First-principles data

rev-vdW-DF2 predicts that Sc$_2$B$_3$N$_5$ (space group Fmm2, no. 42) has an E$_{form}$ of -1.13 eV per atom.
DFT-LDA gives PtMg$_2$Li (space group Fm-3m, no. 225) an E$_{form}$ of -0.62 eV per atom.
r2SCAN meta-GGA gives Al$_2$GaTlSb$_4$ (space group P-4m2, no. 115) an E$_{form}$ of -0.15 eV per atom.
optB88-vdW gives Y4PTe3 (space group Pm-3m) an E$_{form}$ of -1.44 eV per atom.
revPBE gives W$_2$Nb (space group P-3m1, no. 164) an E$_{form}$ of 0.38 eV per atom.
DFT-LDA predicts that Ga5Al3P3As5 (space group P3m1) has an E$_{form}$ of -0.40 eV per atom.
GGA-PBEsol gives Pt$_2$GeSi (space group Pmc2$_1$, no. 26) an E$_{form}$ of -0.61 eV per atom.
PBE+D3(BJ) predicts that magnesium germanium nitride (MgGeN$_2$) (space group R3m, no. 160) (remark: doubtful: it includes the strain energy of another functional's geometry) has an E$_{form}$ of -0.44 eV per atom.
SCAN predicts that In$_2$ScYN$_4$ (space group Imma, no. 74) (Imma order with 46% unlike pairs) (remark: doubtful: it includes the strain energy of another functional's geometry) has an E$_{form}$ of -0.99 eV per atom.
GGA-PBE predicts that NiTlCs$_2$F$_6$ (space group Fm-3m, no. 225) has an E$_{form}$ of -2.20 eV per atom.
GGA-PBE gives C40 tungsten silicide an E$_{form}$ of -0.26 eV per atom. When WSi2 (tetragonal, I4/mmm) is measured, the formation enthalpy is -91.5 kJ/mol.
r2SCAN meta-GGA predicts that AlInNAs (space group P3m1, no. 156) has an E$_{form}$ of -0.28 eV per atom.
SevenNet-0 (machine-learned potential) predicts that PtPdSi (space group F-43m) has an E$_{form}$ of -0.72 eV per atom.
GGA-PBE predicts that AlGaN$_2$ (space group Pmn2$_1$, no. 31) has an E$_{form}$ of -0.89 eV per atom.
revTPSS predicts that InZr$_2$C MAX phase (remark: doubtful: it includes the strain energy of another functional's geometry) has an E$_{form}$ of -0.84 eV per atom.
GGA-PBEsol gives Zn$_3$PbSe$_2$Te$_2$ (space group Pm, no. 6) an E$_{form}$ of -0.39 eV per atom.
PET-MAD-S 1.6 (machine-learned potential) predicts that Re$_2$Sn$_2$S$_7$Se (space group P3m1, no. 156) (remark: doubtful: it includes the strain energy of another functional's geometry) has an E$_{form}$ of -0.18 eV per atom.
GGA-PBE predicts that BiAlO$_4$ (space group P3$_2$21, no. 154) has an E$_{form}$ of -1.48 eV per atom.
MACE-MPA-0 (machine-learned potential) predicts that EuRh2As2 (space group I4/mmm) has an E$_{form}$ of -0.84 eV per atom.
LAK predicts that AlGe2TaO6 (space group P4/mmm) (remark: doubtful: it includes the strain energy of another functional's geometry) has an E$_{form}$ of -2.15 eV per atom.
PBEsol+D3 gives Si3Sb4 (space group P63/m) (remark: doubtful: it includes the strain energy of another functional's geometry) an E$_{form}$ of 0.44 eV per atom.
GGA-PBEsol gives B31 nickel monosilicide an E$_{form}$ of -0.59 eV per atom. Measurements on it find a formation enthalpy of -89.6 kJ/mol (298 K).
GGA-PBEsol predicts that PbCaTa2O6 (space group I-42m) has an E$_{form}$ of -2.54 eV per atom.
GGA-PBE predicts that InGa$_2$B$_3$N$_6$ (space group P3m1, no. 156) has an E$_{form}$ of -0.17 eV per atom.